Simulation summary

Calculations on the etch step (*Ge)2(*GeH)GeH + HF(g) → (*Ge)2GeHF + *GeH2 (HF breaking the Ge-Ge dimer bond) on H/Ge(100)-(2×1) with H-Ge-Ge-H dimers (1.28 nm² cell) with transition-state theory on rev-vdW-DF2//r²SCAN+rVV10 (remark: r2SCAN+rVV10 missed its lab check on barriers) yield a log10 of the reaction rate per free site in s⁻¹ from the gas phase at 1 Torr and 25 °C of -14.4, a log10 of the reaction rate per free site in s⁻¹ from the gas phase at 1 Torr and 250 °C of -6.7, a log10 of the reaction rate per free site in s⁻¹ from the gas phase at 1 Torr and 600 °C of -2.5 and a base-10 logarithm of the first-order rate constant in s⁻¹ for reaction of the adsorbed reactant at 25 °C of -7.8.
Calculations on the reaction B2H6(g) → BH3* + BH3* (dissociative adsorption; the two halves go to opposite ends of two neighbouring dimers) at whichever two nearby dimer atoms give the lowest path (bare Si and bare Si) on bare Si(001)-2×1 surface (2.36 nm² cell) with transition-state theory on r²SCAN+rVV10 (remark: this method missed its lab check on barriers) yield a log10 of the reaction rate per free site in s⁻¹ from the gas at 1 Torr and 400 °C of 3.3, a log10 of the reaction rate per free site in s⁻¹ from the gas at 1 Torr and 600 °C of 3.1, a log10 of the reaction rate per free site in s⁻¹ from the gas at 1 Torr and 800 °C of 3.0, a log10 of the reaction rate per free site in s⁻¹ from the gas at 1 Torr and 1000 °C of 3.0, a log k (base 10, s⁻¹) relative to an intermediate as the starting state, T = 400 °C of 7.7 and a log k (base 10, s⁻¹) relative to an intermediate as the starting state, T = 600 °C of 9.0.
Calculations on the reaction O-H* + GeCl4 → O-GeCl3* + HCl (first ligand exchange) on hydroxylated α-cristobalite SiO$_{2}$(101) (single silanols, 4.9 OH/nm²) (1.63 nm² cell) with transition-state theory on r²SCAN+rVV10 (remark: this method missed its lab check on barriers; a higher saddle may lie on the way) yield a log10 of the reaction rate per free site (s⁻¹) from the gas phase at 1 Torr and 100 °C of -4.7, a log10 of the reaction rate per free site (s⁻¹) from the gas phase at 1 Torr and 200 °C of -3.5, a log10 of the reaction rate per free site (s⁻¹) from the gas phase at 1 Torr and 300 °C of -2.8, a log10 of the reaction rate per free site (s⁻¹) from the gas phase at 1 Torr and 400 °C of -2.2, a log10 of the first-order rate constant in s⁻¹ for barrier crossing from the adsorbed state at 100 °C of 1.1 and a log10 of the first-order rate constant in s⁻¹ for barrier crossing from the adsorbed state at 200 °C of 3.3.
Calculations on the reaction NH2(g) + H* → NH3(g) (abstraction by a radical) at a surface C atom at a step's edge on bilayer-stepped 4H-SiC(0001):H surface (2.62 nm² cell) with transition-state theory on r²SCAN+rVV10 (remark: this method missed its lab check on barriers) yield a log10 of the reaction rate per free site in s⁻¹ from the gas at 1 Torr and 1100 °C of 3.5, a log10 of the reaction rate per free site in s⁻¹ from the gas at 1 Torr and 1350 °C of 3.6 and a log10 of the reaction rate per free site in s⁻¹ from the gas at 1 Torr and 1600 °C of 3.7.
With transition-state theory on r²SCAN+rVV10, we obtain for the etch step (*N)Si(OH)3 + HCOOH(g) → *NH + Si(OCHO)(OH)3(g) (HCOOH breaking the last Si-N back bond; once the site has reacted with 2 H2O) on β-Si3N4(0001) with 6.0 NH2 and 6.0 NH per nm² (1.50 nm² cell) (remark: this method missed its lab check on barriers) a log10 of the reaction rate per free site (s⁻¹) from the gas at 1 Torr and 250 °C of -7.3, a log10 of the reaction rate per free site (s⁻¹) from the gas at 1 Torr and 600 °C of -4.3, a log10 of the first-order rate constant in s⁻¹ for reaction of the adsorbed reactant at 25 °C of -15.9, a log10 of the first-order rate constant in s⁻¹ for reaction of the adsorbed reactant at 250 °C of -3.9 and a log10 of the first-order rate constant in s⁻¹ for reaction of the adsorbed reactant at 600 °C of 2.5.
Calculations on the etch step (*Ge)(*GeF)(*Si)SiF + HF(g) → (*Ge)(*GeF)SiF2 + *SiH (HF breaking the Si-Si back bond) on dimerized Si$_{0.5}$Ge$_{0.5}$(100)-(2×1) with all dimer atoms singly capped by fluorine (at the Si that starts bonded to F at 1.59, Si at 2.35, Ge at 2.39 and Ge at 2.47 Å, whose 2.35 Å bond breaks, 1.22 nm² cell) with transition-state theory on HSE06-D3(BJ)//r²SCAN+rVV10 (remark: r2SCAN+rVV10 missed its lab check on barriers; one random arrangement of the alloy) yield a log10 of the reaction rate per free site in s⁻¹ from the gas phase at 1 Torr and 25 °C of -18.1, a log10 of the reaction rate per free site in s⁻¹ from the gas phase at 1 Torr and 250 °C of -9.1, a log10 of the reaction rate per free site in s⁻¹ from the gas phase at 1 Torr and 600 °C of -4.3, a base-10 logarithm of the first-order rate constant in s⁻¹ for reaction of the adsorbed reactant at 25 °C of -15.4, a base-10 logarithm of the first-order rate constant in s⁻¹ for reaction of the adsorbed reactant at 250 °C of -3.4 and a base-10 logarithm of the first-order rate constant in s⁻¹ for reaction of the adsorbed reactant at 600 °C of 3.0.